formula & space group & case & method & remark & highest phonon wavenumber at q = 0 (without LO–TO splitting) [cm-1] \\
\hline
TiSiO4 & Cmmm & +2% biaxial strain in the (001) plane, other dimensions held & rigid-ion Morse (force field) & without LO-TO splitting & 905 \\
Ni$_{2}$CuSn & P$\bar{6}$m2 & - & PBE & without LO-TO splitting & 302 \\
cubic sodium sulfide & - & biaxially strained by -1.6% in the (001) plane & PET-OMat-S (machine-learned potential) & without LO-TO splitting & 208 \\
Fe$_{3}$CoNi$_{2}$ & P3m1 & - & EAM (force field) & without LO-TO splitting & 290 \\
AsSb$_{3}$ & Cm & - & rVV10 & without LO-TO splitting & 185 \\
CdZnSSe & P3m1 & -2.4% uniaxial deformation along [0001] & r²SCAN & without LO-TO splitting & 289 \\
La$_{2}$ZnGe$_{3}$Si$_{3}$ & Amm2 & - & SevenNet-0 (machine-learned potential) & without LO-TO splitting & 331 \\
Zn$_{5}$Se$_{2}$Te$_{3}$ & R3m & - & Stillinger-Weber (force field) & without LO-TO splitting & 311 \\
GaAlSb$_{2}$ & R3m & -0.75% uniaxial deformation along [0001] & SevenNet-l3i5 (machine-learned potential) & without LO-TO splitting & 266 \\
CoCu$_{2}$Sn & Pmmn & - & PET-OMat-S (machine-learned potential) & without LO-TO splitting & 234 \\
WMnB8 & P2/m & - & PET-OMat-S (machine-learned potential) & without LO-TO splitting & 940 \\
TiNi2Al & Fm-3m & - & r²SCAN & without LO-TO splitting & 333 \\
Li$_{4}$WO$_{4}$ & I4/mmm & - & MACE-MPA-0 (machine-learned potential) & without LO-TO splitting & 722 \\
Pd8Ta3Si & P-6m2 & - & SevenNet-0 (machine-learned potential) & without LO-TO splitting & 221 \\
GeC$_{3}$O$_{8}$ & C2 & - & MACE-MPA-0 (machine-learned potential) & without LO-TO splitting & 1146 \\
Ge$_{3}$Si$_{5}$ & Pmm2 & biaxially strained by +1% in the (001) plane & Tersoff (force field) & without LO-TO splitting & 510 \\
SrCaRu$_{2}$O$_{6}$ & Imm2 & - & SevenNet-l3i5 (machine-learned potential) & without LO-TO splitting & 560 \\
PdPtSi$_{2}$ & Pmc2$_{1}$ & - & SevenNet-l3i5 (machine-learned potential) & without LO-TO splitting & 361 \\
Ga$_{2}$CS & R3m & - & vdW-DF2 & without LO-TO splitting & 542 \\
MoSSe & - & 2D sheet & PBEsol & without LO-TO splitting & 393 \\
SnSi$_{3}$ & P2$_{1}$/m & lattice fixed to that of GeSi$_{3}$ & r²SCAN & without LO-TO splitting & 551 \\
HfSSe & P3m1 & +1.5% uniaxial deformation along [1$\bar{1}$00] & PET-OMAD-S+D3(BJ) (machine-learned potential) & without LO-TO splitting & 304 \\
rock-salt hafnium nitride & - & - & PBEsol & without LO-TO splitting & 512 \\
Cs$_{2}$AuBr$_{4}$ & I4/mmm & - & SevenNet-l3i5 (machine-learned potential) & without LO-TO splitting & 168 \\